Computed values

Crystal	System	Functional	Remark	Total energy with respect to AbbA BcA stacking [meV per unit cell]
bilayer of HfSSe (S-Hf-Se from the bottom) on GaSe midway between AbbA BcA and AbbA CaB stacking	stacking order: bottom → top, anions: uppercase, in-plane lattices: strained to match	HSE06-D3(BJ) on r2SCAN+rVV10 geometries	not checked against measurements; sensitive to the layer spacing, which this method didn't relax	26.27